- low-density non-crystalline InGaZnO4 (mass density 5.53 g/cm³), O atom (neighbours Ga at 1.86 Å (which has 4 O), Zn at 1.93 Å (4 O), In at 2.05 Å (5 O)), quenched, defect-free, sample ID 3, 1 eV broadening applied, energy calibrant: measured ZnO peak: LAK with a full core hole on r2SCAN geometries (remark: not checked against measurements; a learned potential made the glass) maximum cross-section σ_max of the 1st of 2 O K-edge absorption peaks 0.95 Mb, O K-edge XAS peak cross-section (peak 2 of 2) 0.61 Mb
- amorphous In-Ga-O with In:Ga = 3:1, mean spectrum of 8 random O atoms, quenched, defect-free, sample ID 2, 1 eV broadening applied, energy calibrant: measured ZnO peak: r2SCAN with a full core hole (remark: not checked against measurements; a learned potential made the glass) maximum cross-section σ_max of the 1st of 2 O K-edge absorption peaks 0.96 Mb, O K-edge XAS peak cross-section (peak 2 of 2) 0.74 Mb
- Ga2O3 with an amorphous structure, O atom (neighbours Ga at 1.80 Å (which has 4 O), Ga at 1.82 Å (4 O), Ga at 2.34 Å (4 O); 3.01 Å from the defect) at an O vacancy (charge 0; the missing O was bonded to 3 Ga; nearest metals Ga at 1.1 Å, Ga at 1.7 Å, Ga at 2.6 Å, Ga at 3.1 Å and Ga at 3.5 Å), 1 eV line broadening, absolute energy scale set by the measured peak of ZnO: r2SCAN with a full core hole (remark: not checked against measurements; a learned potential made the glass) maximum cross-section σ_max of the 1st of 3 O K-edge absorption peaks 1.07 Mb, O K-edge XAS peak cross-section (peak 2 of 3) 0.74 Mb, O K-edge XANES intensity at the top of peak 3 of 3 (as a cross section) 0.45 Mb
- a-In–Ga–Zn–O with cation ratio In:Ga:Zn = 3:1:2, O atom (neighbours In at 2.13 Å (which has 6 O), In at 2.15 Å (6 O), In at 2.18 Å (5 O)), quenched, defect-free, sample ID 2, 1 eV broadening applied, energy calibrant: measured ZnO peak: LAK with a full core hole on r2SCAN geometries (remark: not checked against measurements; a learned potential made the glass) maximum cross-section σ_max of the 1st of 3 O K-edge absorption peaks 0.84 Mb, O K-edge XAS peak cross-section (peak 2 of 3) 0.71 Mb, O K-edge XANES intensity at the top of peak 3 of 3 (as a cross section) 0.74 Mb